TaAgCl6 in No. 148, at a pressure of 1 GPa; DFT-HSE06; unit-cell edge length a: 6.322 Å; c: 17.39 Å; crystal density: 4.149 g/cm^3; average nearest-neighbor distance: 2.401 Å; d_min(Cl–first shell): 2.350 Å; maximum first-shell bond length around chlorine: 2.350 Å